Computed values

1. clean, fully strained Si₀.₅Ge₀.₅(001)-2×1, lattice-matched in plane to Si (strain −2.0%), reaction SiH3CH3(g) → SiH2CH3* + H* (dissociative adsorption; SiH2CH3 goes to the Ge atom and H to the Si atom) at the two atoms of one dimer (bare Si and bare Ge), in-plane supercell area 2.36 nm²: rev-vdW-DF2//r2SCAN+rVV10 (remark: r2SCAN+rVV10 missed its lab check on barriers; one random arrangement of the alloy) energy barrier measured from the adsorbed state 0.49 eV, transition state energy with respect to the isolated reactants -0.08 eV, reverse activation energy 1.51 eV, overall energy barrier (largest rise from any state to a later one) 0.49 eV
2. clean GaAs(110), F atom (bonded to Ga of the surface) of reacted F2 (split into F (on As) and F (on Ga)), θ = 0.74 nm⁻²: PBEsol ΔSCF on r2SCAN+rVV10 geometries (remark: its lab check passed, but had no case like this; other products may be lower) E_B(F 1s) (adsorbate-free surface E_vac = 0, calibrated to one experimental line) 688.19 eV
3. HCOOH(ads) → HCO(ads) + OH(ads) on F-covered Ir(211), initial F coverage 12.8 atoms nm⁻², slab cell with a surface area of 1.09 nm²: rev-vdW-DF2 (remark: the barrier may be too high, as the path starts above the reactants' lowest state; the layer rearranges into a higher form than its reference, and a lower one may exist) C-O separation at the saddle point for the dissociating bond 1.87 Å, absolute value of the transition-state imaginary frequency, frozen slab 293 cm⁻¹, Bader charge on the adsorbate in the transition state (net) -0.24 e, ΔE_ZPE‡ for the forward reaction -0.06 eV
4. amorphous In-Ga-O with In:Ga = 3:1, Ga atom (bonded to 4 O; 3.34 Å from the defect) at an O vacancy (charge +2; the missing O was bonded to 3 In and 1 Ga; nearest metals In at 2.1 Å, Ga at 2.4 Å, In at 2.5 Å, In at 2.7 Å and Ga at 3.3 Å): r²SCAN (remark: such values missed their lab check; a learned potential made the glass) nuclear quadrupole coupling constant C_Q of ⁷¹Ga 10.4 MHz, asymmetry parameter η of the electric field gradient tensor 0.53